DFT results

CoNi$_2$ (space group P$\bar{3}$m1)
functional: EAM (force field)
lowest optical phonon at the zone centre (negative if imaginary): 118.8 cm⁻¹

Fe$_5$Sn (space group P$\bar{3}$m1)
functional: PET-OMat-S (machine-learned potential)
lowest optical phonon at the zone centre (negative if imaginary): 134.5 cm⁻¹

GeHfO$_4$ (space group I4$_1$/amd)
functional: r2SCAN meta-GGA
lowest optical phonon at the zone centre (negative if imaginary): 115.4 cm⁻¹

CoNi$_3$O$_8$Sr (space group R$\bar{3}$m)
functional: CHGNet 0.3.0 (machine-learned potential)
lowest optical phonon at the zone centre (negative if imaginary): 51.98 cm⁻¹

C$_8$Si$_7$V (space group P3m1)
functional: PET-OMat-S (machine-learned potential)
lowest optical phonon at the zone centre (negative if imaginary): 85.06 cm⁻¹

Ge$_2$Ir$_5$Ni$_2$Si$_2$ (space group P3m1)
functional: MACE-MPA-0 (machine-learned potential)
lowest optical phonon at the zone centre (negative if imaginary): 35.90 cm⁻¹

Ca$_2$Ga$_3$Ir$_4$Zn (space group P$\bar{4}$m2)
functional: PET-OMAD-S (machine-learned potential)
lowest optical phonon at the zone centre (negative if imaginary): 50.11 cm⁻¹

AlB$_3$Sb$_4$ (space group Amm2)
functional: DFT (PBEsol)
lowest optical phonon at the zone centre (negative if imaginary): 33.44 cm⁻¹

Cs$_2$NaP (space group P6$_3$/mmc)
functional: r2SCAN meta-GGA
lowest optical phonon at the zone centre (negative if imaginary): 33.13 cm⁻¹

Cd6Hg2Se5Te3 (space group P3m1)
functional: PET-OMAD-S (machine-learned potential)
lowest optical phonon at the zone centre (negative if imaginary): 13.38 cm⁻¹

Co$_3$Fe$_3$Ni$_2$Pt$_2$ (space group P4mm)
functional: EAM (force field)
remark: doubtful: it relaxed to a cell whose proportions differ from the given one's by over 8%
lowest optical phonon at the zone centre (negative if imaginary): 65.77 cm⁻¹

C$_4$Hf$_5$O (space group Immm)
functional: SevenNet-0 (machine-learned potential)
lowest optical phonon at the zone centre (negative if imaginary): -27.38 cm⁻¹

B$_4$BiP$_3$ (space group I$\bar{4}$2m)
functional: GFN1-xTB (tight binding)
lowest optical phonon at the zone centre (negative if imaginary): 162.2 cm⁻¹

V6SnPb (space group Pm-3)
functional: HISS
lowest optical phonon at the zone centre (negative if imaginary): 80.68 cm⁻¹

Sr2RuZnO6 (space group I4/m)
functional: DFT (PBEsol)
lowest optical phonon at the zone centre (negative if imaginary): 36.18 cm⁻¹

F$_6$Na$_3$Sb (space group R3)
functional: SevenNet-l3i5 (machine-learned potential)
lowest optical phonon at the zone centre (negative if imaginary): 118.8 cm⁻¹

TiZn7 (space group Fm-3m)
functional: PET-OMAD-S (machine-learned potential)
lowest optical phonon at the zone centre (negative if imaginary): 43.78 cm⁻¹

BrInSe (space group P6$_3$mc)
functional: PET-OMAD-S+D3(BJ) (machine-learned potential)
lowest optical phonon at the zone centre (negative if imaginary): 25.93 cm⁻¹

AlBr$_6$Mg (space group Fm$\bar{3}$m)
functional: MACE-MPA-0 (machine-learned potential)
lowest optical phonon at the zone centre (negative if imaginary): -52.27 cm⁻¹

BeMg$_5$NiS$_8$ (space group Immm)
functional: DFT (PBEsol)
lowest optical phonon at the zone centre (negative if imaginary): -191.5 cm⁻¹

NiPd$_5$ (space group C2/m)
functional: DFT (PBEsol)
lowest optical phonon at the zone centre (negative if imaginary): 99.59 cm⁻¹

Ca$_2$Cu$_3$Zn (space group R$\bar{3}$m)
functional: SevenNet-0 (machine-learned potential)
lowest optical phonon at the zone centre (negative if imaginary): 73.40 cm⁻¹

In$_2$Rh (space group Fm$\bar{3}$m)
functional: AM05
lowest optical phonon at the zone centre (negative if imaginary): 144.1 cm⁻¹

FePt$_9$Ti$_2$ (space group P4/mmm)
functional: PET-OMat-S (machine-learned potential)
remark: not the ground state
lowest optical phonon at the zone centre (negative if imaginary): 61.65 cm⁻¹

K$_2$S$_3$ (space group Cmc2$_1$)
functional: DFT (PBEsol)
lowest optical phonon at the zone centre (negative if imaginary): 62.32 cm⁻¹
mean electronic relative permittivity: 4.386
long-wavelength refractive index (mean over directions): 2.094

BInN$_2$ (space group R3m)
functional: DFT (PBEsol)
lowest optical phonon at the zone centre (negative if imaginary): 159.1 cm⁻¹

CoMoTiW (space group Imm2)
functional: DFT (PBEsol)
lowest optical phonon at the zone centre (negative if imaginary): 138.7 cm⁻¹

ScHfBi (space group P4/nmm)
functional: WC
lowest optical phonon at the zone centre (negative if imaginary): 59.78 cm⁻¹

A15 SnV$_3$
functional: DFT (PBEsol)
lowest optical phonon at the zone centre (negative if imaginary): 92.13 cm⁻¹

Mn$_2$S$_2$SeSn (space group C2/m)
functional: PET-OMat-S (machine-learned potential)
remark: not the ground state
lowest optical phonon at the zone centre (negative if imaginary): 68.19 cm⁻¹

H8Zn3P2O12 (space group P21/c)
functional: HSE06 hybrid DFT
lowest optical phonon at the zone centre (negative if imaginary): 60.99 cm⁻¹

La2CoIr3B4C2 (space group C222)
functional: SevenNet-l3i5 (machine-learned potential)
lowest optical phonon at the zone centre (negative if imaginary): 72.17 cm⁻¹